First-principles data

Within RPBE, an ordered alloy with Sb on 1 of 16 Ge sites in Ge in Fd-3m (neutral Ge15Sb cell of symmetry R3m) is found to have a mean lattice parameter ⟨a⟩ (host-cell basis) of 5.921 Å.